According to r2SCAN+rVV10, tetragonal (P42/nmc) ZrO<sub>2</sub> with N on 1.56% and H on 1.56% of the anion sites (stress-free, Zr32O62NH cell) has a mean Bader charge of Zr of 2.69 e, a mean Bader charge of O of -1.35 e, a mean Bader charge of H of -0.62 e and a mean Bader charge of N of -1.70 e.